Calculated properties

[PBEsol] monoclinic GeSi₁₃ (space group No. 8), uniaxially strained by +0.8% along [010]: directional harmonic mean hole mass ⟨1/m_h*⟩⁻¹ = 0.211 m0, strain energy = 0.616 meV atom⁻¹, axial stress under uniaxial loading (tensile positive) = 1.225 GPa
[r²SCAN] triclinic NiRhVTa₅ (space group No. 1), P1 site ordering, fraction of unlike pairs = 50%: DOS within ~0.4 eV of E_F = 0.882 states/eV per atom, energy relative to the ordered Pmm2 structure = 3.159 meV atom⁻¹
[rev-vdW-DF2] FeTaTe3 (space group P21/m), spins ferromagnetic: DOS within ~0.2 eV of E_F = 0.543 states/eV per atom, spin polarization near the Fermi level = 8.84 %, largest on-site spin moment = 1.966 μB
[PBEsol] orthorhombic Ir₃Ag₃Co₂ (space group No. 38): formation energy from the elements = 0.35 eV per atom
[r2SCAN+D3(BJ)] trigonal TaW₃S₂Se₄Te₂ (space group No. 156): lattice parameter a = 3.361 angstrom, c-axis length = 52.43 angstrom, density ρ = 8.858 g/cm3, mean distance to the closest neighbouring atom = 2.541 angstrom
[r2SCAN+D3(BJ)] Kr (space group Fm-3m), at 2 GPa: 50th-percentile optical transition energy = 13.36 eV
[r2SCAN-L] cubic hydrogen fluoride (HF) (space group No. 225), at 1.5 GPa: calculated minimum vertical band gap = 3.327 eV
[r²SCAN] tetragonal IrCr₈ (space group No. 139): DOS within ~0.2 eV of E_F = 0.915 states/eV per atom